Fd-3m Bi2Ru2O7(100)/P4/mmm TiAlN2(001) [rock salt (100)] interface by r2SCAN+rVV10 -> separation work 2.10 J m⁻², smallest cross-interface atomic separation 1.75 Å, CPD 3.07 eV
Mg(0001) on top of Pb-terminated tetragonal perovskite-structured PbTiO3(100) by r2SCAN+rVV10 (remark: this method failed its lab check) -> ideal work of separation (W_sep) 0.74 J m⁻², effective work of adhesion min(W_sep, 2γ_metal) 0.74 J m⁻², equilibrium wetting angle θ_eq 83 deg
I4/mmm Sr4P2O(110) on P42/mnm GeO2(110) by r2SCAN+rVV10 -> separation work 0.93 J m⁻², smallest cross-interface atomic separation 2.49 Å, interface dipole potential -3.10 eV
Cmcm NbB(010)/R-3m YOF(0001) interface by r2SCAN+rVV10 (remark: this method failed a lab check: work of separation) -> separation work 1.09 J m⁻²